{"formula": "the reaction HCOOH* → COOH* + H* on Mo(110) precovered with 2.3 (Cp) per nm²", "case": "1.75 nm² cell", "xc": "RPBE//rev-vdW-DF2", "remark": "not checked against measurements", "reaction energy for separately adsorbed reactants and products [eV]": -0.68}
{"formula": "amorphous InGaZnO4 with 6.9 OH/nm²", "case": "reaction O-Hf(NMe2)3* + H2O → O-Hf(NMe2)2(OH)* + HNMe2 (co-reactant's ligand exchange; following O-H* + Hf(NMe2)4 → O-Hf(NMe2)3* + HNMe2; the grafted Hf is bonded to one O and one OH of the surface), cell cross-section 1.16 nm² parallel to the surface", "xc": "RPBE//r2SCAN+rVV10", "remark": "not checked against measurements; one patch of a glass that a learned potential made; other bonds change too", "reaction energy with both reactants and products at infinite separation [eV]": -1.10, "reaction energy from separated reactants to adsorbed products, before desorption [eV]": -0.81, "desorption energy of the volatile product [eV]": -0.29}
{"formula": "bimolecular surface reaction of Al(CH3)2 and WCl5 adsorbates to Al(CH3)2Cl and WCl4 adsorbates on the (110) face of tungsten", "xc": "optB88-vdW//rev-vdW-DF2", "remark": "this method puts whole depositions too far uphill", "reaction energy for separately adsorbed reactants and products [eV]": -0.58}
{"formula": "the reaction Ta((CH3)3CNH)(NH2)* → Ta(NH2)* + (CH3)3CNH* on N-terminated ε-TaN(10-11)", "xc": "r2SCAN+rVV10//rev-vdW-DF2", "remark": "this method puts whole depositions too far uphill", "reaction energy for separately adsorbed reactants and products [eV]": 0.02}
{"formula": "amorphous Si3N4", "case": "reaction Si-N + H2S → Si-SH + H-N of one molecule with one Si-N bond, lowest found in a search over such bonds", "xc": "r2SCAN+rVV10", "remark": "this method missed its lab check on reaction energies; a learned potential made the glass; the attacked bond doesn't fully break", "energy of the product minus that of the free molecule plus the empty glass [eV]": 0.36}
{"formula": "elementary step Mo(HCl)NCl4* → MoNCl4* + HCl* on the Mo/N termination of β-Mo2N(001)", "xc": "optB88-vdW//rev-vdW-DF2", "remark": "this method puts whole depositions too far uphill", "reaction energy for separately adsorbed reactants and products [eV]": -0.32}
{"formula": "reaction Ru(dmpd)* → Ru(CH3C(CH)CHC(CH2)CH3)* + H* on Ru(10-15)", "case": "dmpd: 2,4-dimethylpentadienyl", "xc": "r2SCAN+rVV10//rev-vdW-DF2", "remark": "this method puts whole depositions too far uphill", "reaction energy for separately adsorbed reactants and products [eV]": -0.61}
{"formula": "elementary step CH3C(CH3)NH2* + * → CH3C(CH3)NH* + H* on Rh(111)", "xc": "RPBE//rev-vdW-DF2", "remark": "not checked against measurements", "reaction energy for separately adsorbed reactants and products [eV]": 0.09}
{"formula": "reaction SiCl2OH* → SiCl2* + OH* on Mo/Si-terminated tetragonal MoSi2(110)", "xc": "optB88-vdW//rev-vdW-DF2", "remark": "not checked against measurements", "reaction energy for separately adsorbed reactants and products [eV]": 0.54}
{"formula": "organosilicate glass (SiCOH) with one methyl group to each Si (modelled as Si22C22O33H66)", "case": "reaction Si-CH3 + H2O → Si-OH + CH4 of one molecule with one Si-CH3 bond, at one 1.84 Å bond picked as typical, with the attacked Si bonded to 3 O and 1 C, and the leaving C to 3 H and 1 Si at angles of 111°, 111° and 111° to the bond", "xc": "r2SCAN on r2SCAN+rVV10 geometries", "remark": "the same calculation in r2SCAN+rVV10 missed its lab check on reaction energies; the glass is a bond-switching model", "reaction energy (relative to the gas-phase molecule and pristine glass, by-product in the gas phase, negative if exothermic) [eV]": -1.29}
{"formula": "amorphous SiOCN (hydrogen content 11 at.%, cell composition Si40O40N18C10H14)", "case": "reaction Si-O + H2 → Si-H + H-O of one molecule with one Si-O bond, site selected as typical, Si–O distance 1.63 Å, first shell of 3 O and 1 C for the attacked Si and 2 Si for the leaving O, Si–O–Si = 160°", "xc": "r2SCAN+rVV10", "remark": "this method missed its lab check on reaction energies; the glass is a bond-switching model", "energy of the product minus that of the free molecule plus the empty glass [eV]": 2.20}
{"formula": "the reaction CHNH* → CH* + NH* on Al-terminated RuAl(100)", "xc": "optB88-vdW//rev-vdW-DF2", "remark": "not checked against measurements", "reaction energy for separately adsorbed reactants and products [eV]": 0.46}
{"formula": "surface step SiH4* + F* ⟶ SiH3* + HF* on TaSi2(10-12) terminated by Si", "xc": "r2SCAN+rVV10//rev-vdW-DF2", "remark": "not checked against measurements", "reaction energy for separately adsorbed reactants and products [eV]": 0.96}
{"formula": "Nb(110) with 7.3 F per nm² on its terrace", "case": "etch step *NbF2 + *F → NbF3(g) (the Nb is an adatom, and takes F from the terrace), 1.23 nm² cell", "xc": "rev-vdW-DF2//r2SCAN+rVV10", "remark": "not checked against measurements; the open-shell product is less sure", "E_rxn to the isolated products [eV]": 3.72, "energy to desorb the gaseous product [eV]": 3.10}
{"formula": "Si(001) 2×1 surface without co-adsorbates", "case": "reaction CH3* + H* → CH4(g) (recombinative desorption) at neighbouring atoms of two dimers in one row (Ge-CH3 and Ge-H), cell cross-section 2.36 nm² parallel to the surface", "xc": "r2SCAN+rVV10", "remark": "not checked against measurements; the reference surface relaxed to a lower form", "energy of reaction to the separated products [eV]": 0.88, "E_rxn, adsorbed final state, no desorption [eV]": 0.70, "desorption energy of the volatile product [eV]": 0.17}
{"formula": "Ta–ligand bond scission in Ta(CH3C(CH2)CH3)(CH3)3Cl* giving Ta(CH3)3Cl* + CH3C(CH2)CH3* over Al-terminated Al3Ta(110)", "xc": "optB88-vdW//rev-vdW-DF2", "remark": "this method puts whole depositions too far uphill", "reaction energy for separately adsorbed reactants and products [eV]": -1.13}
{"formula": "the reaction HF* → F* + H* on Al/Ir-terminated IrAl(110)", "xc": "rev-vdW-DF2", "remark": "not checked against measurements", "reaction energy for separately adsorbed reactants and products [eV]": -0.98}
{"formula": "SiF2I(ads) → SiF2(ads) + I(ads) on Si-terminated NbSi2(10-12)", "xc": "optB88-vdW//rev-vdW-DF2", "remark": "not checked against measurements", "reaction energy for separately adsorbed reactants and products [eV]": -0.33}
{"formula": "amorphous SiBCN (hydrogen content 8 at.%, cell composition Si28B24N54C8H10)", "case": "reaction B-N + HF → B-F + H-N of one molecule with one B-N bond, at a 1.46 Å scissile bond chosen as representative, where the attacked boron has 3 N ligands and the leaving nitrogen binds 1 B and 2 Si at 81° and 83° to the bond", "xc": "r2SCAN on r2SCAN+rVV10 geometries", "remark": "the same calculation in r2SCAN+rVV10 missed its lab check on reaction energies; the glass is a bond-switching model; other bonds change too; this glass's gap and easiest reactions may be those of defects", "energy of the product minus that of the free molecule plus the empty glass [eV]": -0.91}
{"formula": "H dissociation step SiH2N(C(CH3)(NCH(CH3)2))(CH(CH3)2)(ad) → SiHN(C(CH3)(NCH(CH3)2))(CH(CH3)2)(ad) + H(ad) on the Co/Si-terminated CoSi(100) slab", "xc": "rev-vdW-DF2", "remark": "not checked against measurements", "reaction energy for separately adsorbed reactants and products [eV]": 0.16}
{"formula": "reaction PtCl(CO)2* → PtCl(CO)* + CO* on Si-terminated PtSi(011) (axes b < a < c)", "xc": "RPBE//rev-vdW-DF2", "remark": "this method puts whole depositions too far uphill; a bond is so stretched that an adsorbate may be little more than its pieces", "reaction energy for separately adsorbed reactants and products [eV]": -0.64}
{"formula": "surface reaction CHOH_ads → HCO_ads + H_ads on RhAl(110), Al/Rh termination", "xc": "optB88-vdW//rev-vdW-DF2", "remark": "not checked against measurements", "reaction energy for separately adsorbed reactants and products [eV]": -0.76}
{"formula": "non-crystalline SiO2 with 1 mol of OH per 6 mol of Si (simulation cell Si36O75H6)", "case": "reaction Si-OH + H2O → Si-OH + H2O of one molecule with one Si-OH bond, at one 1.62 Å bond selected for a low transition-state energy, attacked Si coordinated by 4 O, leaving O by 1 H and 1 Si, Si–O–H angle 114°", "xc": "r2SCAN+rVV10", "remark": "this method missed its lab check on reaction energies; the glass is a bond-switching model; an exchange, so it measures only a rearrangement of the glass", "reaction energy (relative to the gas-phase molecule and pristine glass, by-product in the gas phase, negative if exothermic) [eV]": -0.05}
{"formula": "reaction hfac* → CF3C(O)CC(CF3)O* + H* on Al-terminated θ-CuAl2(001)", "case": "hfac: hexafluoroacetylacetonate", "xc": "optB88-vdW//rev-vdW-DF2", "remark": "not checked against measurements; the surface itself rearranges", "reaction energy for separately adsorbed reactants and products [eV]": 0.93}
{"formula": "amorphous TiO2 with 4.1 OH/nm²", "case": "reaction [C4H12NSi]* + Ru(tmm)(CO)3 → [C4H12NSi]Ru(tmm)(CO)2* + CO (Ru(tmm)(CO)3 = tricarbonyl(trimethylenemethane)ruthenium) at a full inhibitor layer of bis(dimethylamino)dimethylsilane (bound by SiMe2(NMe2)2 + H* → SiC4H12N* + C2H7N; 2.0 per nm²), cell footprint 1.46 nm²", "xc": "r2SCAN+rVV10", "remark": "not checked against measurements; one patch of a glass that a learned potential made", "reaction energy to the adsorbed products, relative to the separated reactants [eV]": 0.51, "reaction energy to the fully separated products, referenced to the separated reactants [eV]": 0.70}
{"formula": "SiI2CH3* → CH3* + SiI2* on the Si-terminated ZrSi2(021) surface (c < a < b)", "xc": "r2SCAN+rVV10//rev-vdW-DF2", "remark": "not checked against measurements", "reaction energy for separately adsorbed reactants and products [eV]": -0.33}
{"formula": "hydroxylated m-ZrO2(-111) surface (4.5 bridging OH/nm²)", "case": "reaction MoCl5 → MoCl4* + Cl* at a full inhibitor layer of aniline (bound by aniline + OH* → C6H6N* + H2O; 2.3 per nm²), cell footprint 1.33 nm²", "xc": "rev-vdW-DF2//r2SCAN+rVV10", "remark": "not checked against measurements; other bonds change too", "reaction energy to the adsorbed products, relative to the separated reactants [eV]": -1.55}
{"formula": "otherwise clean GaN(10-10) surface", "case": "reaction CH3* + H* → CH4(g) (recombinative desorption) at two bonded surface atoms (Al-CH3 and N-H), cell cross-section 1.32 nm² parallel to the surface", "xc": "r2SCAN+rVV10", "remark": "not checked against measurements", "energy of reaction to the separated products [eV]": 1.57}
{"formula": "the reaction Ir(cyclo[CCHCHCHCH])(cod)* → Ir(cod)* + cyclo[CCHCHCHCH]* on Ir(211)", "case": "cod: 1,5-cyclooctadiene", "xc": "rev-vdW-DF2", "remark": "this method puts whole depositions too far uphill", "reaction energy for separately adsorbed reactants and products [eV]": -0.31}
{"formula": "amorphous silicon oxyfluoride (SiOF) whose F atomic fraction is 7% (represented by Si36F8O68)", "case": "reaction Si-F + HF → Si-F + HF of one molecule with one Si-F bond, at one 1.58 Å bond picked for a low transition state, with the attacked Si bonded to F at 1.58, O at 1.60, O at 1.61 and O at 1.61 Å, and the leaving F to Si at 1.58 Å, the 1st of 2 such", "xc": "r2SCAN on r2SCAN+rVV10 geometries", "remark": "the same calculation in r2SCAN+rVV10 missed its lab check on reaction energies; the glass is a bond-switching model; an exchange, so it measures only a rearrangement of the glass", "reaction energy (relative to the gas-phase molecule and pristine glass, by-product in the gas phase, negative if exothermic) [eV]": 0.00}
{"formula": "bare TiN(100) slab", "case": "reaction SiH2I2 → SiH2I* + I*, cell footprint 1.16 nm²", "xc": "r2SCAN+rVV10", "remark": "not checked against measurements", "reaction energy to the adsorbed products, relative to the separated reactants [eV]": -2.47}
{"formula": "the reaction HCl* → Cl* + H* on Si-terminated C54-TiSi2(111) precovered with 8.8 Si per nm²", "case": "1.36 nm² cell", "xc": "optB88-vdW//rev-vdW-DF2", "remark": "not checked against measurements", "reaction energy for separately adsorbed reactants and products [eV]": -0.94}